a Σ5(310) grain boundary in Cu, second form
functional: r2SCAN (on a learned potential's structure, coarse mesh)
boundary energy: 1.30 J/m²

Ru(20-21) GB
functional: r2SCAN (relaxing)
boundary energy: 1.02 J/m²
excess volume: 0.111 Å
specific resistance: 0.4733 fΩ m²

a Σ13(320) grain boundary in Mo
functional: r2SCAN
boundary energy: 1.96 J/m²
excess volume: 0.224 Å
specific resistance: 0.6607 fΩ m²